According to HSE06 on r2SCAN+rVV10 geometries, a 180° domain wall of (010) orientation in Hf₀.₅Zr₀.₅O₂ in its polar orthorhombic Pca2_1 structure (with the tetragonal pattern reversed and the polar layers in register, which is locally Pbca, cations ordered in planes that alternate along c, at -1% biaxial strain across the polar axis) (remark: not checked against measurements) has a theoretical band gap (of a single domain, on the supercell's k-mesh) of 5.64 eV, a theoretical band gap (with the walls, on the supercell's k-mesh) of 5.61 eV, a valence band edge relative to a single domain's of -0.01 eV and a conduction band edge relative to a single domain's of -0.05 eV.
At the HSE06 hybrid DFT level, polar orthorhombic (Pca21) ZrO₂ with Ce on 18.8% of the cation sites (stress-free, one quasi-random Zr26Ce6O64 cell, single domain, axis 1 the long one and 3 along the polarization as counted from fluorite) (remark: not checked against measurements) shows an elastic constant C11 of 308 GPa, an elastic constant C22 of 398 GPa, an elastic constant C33 of 396 GPa, an elastic constant C23 of 142 GPa, an elastic constant C13 of 103 GPa and an elastic constant C12 of 129 GPa.
According to r2SCAN meta-GGA, a Ga atom (bonded to 4 O; 3.14 Å from the defect) at interstitial H (charge -1; as a hydroxyl; nearest metals In at 2.6 Å, Zn at 2.7 Å, In at 2.7 Å, Ga at 3.0 Å and Ga at 3.1 Å) in low-density amorphous structure of InGaZnO₄ at 4.75 grams per cubic centimetre (remark: such values missed their lab check; a learned potential made the glass; metals trap two of the electrons, and in HSE06 such forms are almost never as stable as charge +1) has a quadrupole coupling C_Q of ⁷¹Ga of 28.2 MHz and a field-gradient asymmetry η of 0.41.
At the scalar-relativistic r2SCAN level, an isolated system of one neutral cobalt atom and one neutral mercury atom (lowest electronic state found, relative to the separate atoms) (remark: not checked against measurements) shows an interaction energy (0.35 Å apart) of 7681.9 eV, an interaction energy (0.4 Å apart) of 5223.3 eV, an interaction energy (0.45 Å apart) of 3680.1 eV, an interaction energy (0.5 Å apart) of 2657.3 eV, an interaction energy (0.6 Å apart) of 1418.5 eV and an interaction energy (0.7 Å apart) of 780.9 eV.
At the LAK on r2SCAN geometries level, an In atom (bonded to 6 O at 2.06 to 2.61 Å) in amorphous-phase In₂O₃ (defect-free, quenched sample 4) (remark: such values missed their lab check, which had only other elements; a learned potential made the glass) shows a quadrupole coupling C_Q of ¹¹⁵In of 186 MHz.
At the HSE06-D3(BJ)//r2SCAN+rVV10 with a ωB97M-V cluster correction level, the reaction SiH3CH3(g) → SiH2CH3* + H* (dissociative adsorption) at two bonded surface atoms (bare Ge and bare Ge) on hydrogen-passivated silicon (110) surface outside the reaction site (1.25 nm² cell) (remark: r2SCAN+rVV10 missed its lab check on barriers) shows an activation barrier (from the adsorbed state) of 0.83 eV, a transition-state energy (relative to the separated reactants) of 0.33 eV, a reverse barrier of 2.20 eV and an overall barrier (largest rise from any state to a later one) of 0.83 eV.
According to r2SCAN meta-GGA, monoclinic (P21/c) Hf₀.₅Zr₀.₅O₂ with Y on 3.12% and Sc on 3.12% of cation sites and compensating vacancies on 1.56% of O sites (stress-free, one quasi-random Hf15Zr15YScO63 cell) (remark: not checked against measurements) has a shortest edge of the pseudocubic cell of 5.148 Å, a middle edge of the pseudocubic cell of 5.211 Å and a longest edge of the pseudocubic cell of 5.310 Å.
According to HSE06 on r2SCAN geometries, an O atom (bonded to 2 Ga and 2 Zn; 3.27 Å from the defect) at an O vacancy holding one H (charge -1; as H on metal; the missing O was bonded to 2 Ga and 1 Zn; nearest metals Zn at 1.2 Å, Ga at 1.8 Å, Ga at 2.2 Å, Zn at 3.1 Å and Zn at 3.6 Å) in amorphous 1:3:2 indium-gallium-zinc oxide (remark: such values missed their lab check; a learned potential made the glass; metals trap two of the electrons, and in HSE06 such forms are almost never as stable as charge +1; includes a lasting rearrangement of the glass) has a quadrupole coupling C_Q of ¹⁷O of 2.40 MHz.
According to RPBE, ruthenium on Al sites in the RuAl(110) / Ta-terminated WC-type TaN(0001) coincidence interface (one antisite atom per 1.51 nm², matched at 6:10 surface cells, rotated by 24.7°, TaN strained by 1.6% and -0.5%) (remark: the same calculation in r2SCAN missed its lab check; an idealized interface, with no sites tried inside the TaN; the conductor would break within itself first) has a Rice-Wang change in the work of separation per antisite atom (negative if embrittling) (antisite atom on the TaN fracture surface) of 1.37 eV.
At the PBE0-D3(BJ)//ωB97X-D3(BJ) level, the gas-phase ion-pair formation e⁻ + LaCl2(OiPr) → LaCl2⁺ + OiPr⁻ + e⁻ (remark: not checked against measurements) shows a thermochemical threshold energy at 0 K of 9.17 eV.
At the optB88-vdW//rev-vdW-DF2 level, the reaction Sc(Cp)* → Sc(cyclo[CCHCHCHCH])* + H* on Sc/Si-terminated ScSi(010) (axes c < a < b) (remark: this method puts whole depositions too far uphill; the program warned about an electronic state) shows a reaction energy (each species adsorbed separately) of -0.19 eV.
At the transition-state theory on optB88-vdW//r2SCAN+rVV10 level, the reaction [C5H7O2]* + WF6 → F* + [C5H7O2]WF5* at a full inhibitor layer of acetylacetone (enol) (bound by Hacac → C5H7O2* + ½ H2; 3.4 per nm²), less one molecule per cell, on clean TiN(100) (1.78 nm² cell, gas at 10 Pa) (remark: not checked against measurements; from a constrained structure, not a true saddle; its electronic state is in doubt; the adsorbed precursor is ionized, so this holds only at about one per cell; with estimated vibrations) shows a log10 of the rate constant of the reaction from the adsorbed state in s⁻¹ (400 °C) of 6.3.